Calculations on ordered La$_{2}$PTe$_{0.5}$Se$_{0.5}$ in P2/m with r2SCAN+rVV10 yield a real part of the relative permittivity at 633 nm of 5.5 and an Im(ε) at 633 nm of 1.2. Calculations on BaRhAl$_{11}$ in C2/m with r²SCAN yield a real part of the relative permittivity at 633 nm of -19 and an Im(ε) at 633 nm of 30. Calculations on Pd$_{8}$PtAl$_{2}$ in C2/m with r²SCAN yield a real part of the relative permittivity at 633 nm of -10 and an Im(ε) at 633 nm of 18. Calculations on YGaSi in Imma with r²SCAN yield a real part of the relative permittivity at 633 nm of 1.2 and an Im(ε) at 633 nm of 20. Calculations on NiCu in P$\bar{3}$m1 with r²SCAN yield a real part of the relative permittivity at 633 nm of -12 and an Im(ε) at 633 nm of 20. With r²SCAN, we obtain for CaNiSi in P2$_{1}$/c a real part of the relative permittivity at 633 nm of -1.2 and an Im(ε) at 633 nm of 17. Calculations on Ca2La2PdPt2 in C2/m with r²SCAN yield a real part of the relative permittivity at 633 nm of -1.1 and an Im(ε) at 633 nm of 11. With r²SCAN, we obtain for PrOs$_{2}$B$_{2}$ in Fddd a real part of the relative permittivity at 633 nm of 5.7 and an Im(ε) at 633 nm of 24. With r²SCAN, we obtain for Sr$_{2}$CuAu$_{4}$Si$_{3}$ in P$\bar{4}$m2 a real part of the relative permittivity at 633 nm of -1.5 and an Im(ε) at 633 nm of 15. With r²SCAN, we obtain for Pt3Cu4Au in I4/mmm a real part of the relative permittivity at 633 nm of -8.5 and an Im(ε) at 633 nm of 16. With r²SCAN, we obtain for Sc3Pt3Al8 in C2/m a real part of the relative permittivity at 633 nm of -0.59 and an Im(ε) at 633 nm of 20. With r²SCAN, we obtain for CaCu$_{6}$Ga$_{2}$ in P4/mmm a real part of the relative permittivity at 633 nm of -13 and an Im(ε) at 633 nm of 11.